HSE06 gives the manganese-oxygen pair (MnGa–ON) in GaN (charge 0, spin 5/2, about Cs symmetry, nucleus: Mn with 3 N at 2.05 Å and 1 O at 2.16 Å, part of the defect and with the most spin) (remark: transition-metal guests' couplings missed their lab check; the orbital term is left out, and may be large) an isotropic ⁵⁵Mn hyperfine coupling a of -100 MHz and an axial ⁵⁵Mn hyperfine coupling b (A∥ = a + 2b) of -2.48 MHz.